Simulation summary

Q: What does vdW-DF2 give for the point defect Ti<sub>Sb</sub> (site 2 of 2) in GeBi<sub>2</sub>Sb<sub>2</sub>Te<sub>7</sub> in P3m1, no. 156 (sublattice concentration 1/6)?
A: The net spin magnetic moment per cell is 1 μ_B and the maximum atom-resolved spin moment is 0.970 μ_B.

Task: estimate the PBE+D3 result for KAlGeO<sub>4</sub> in P6<sub>3</sub>, no. 173 (remark: doubtful: it includes the strain energy of another functional's geometry).
Answer: heat of formation -2.3 eV/atom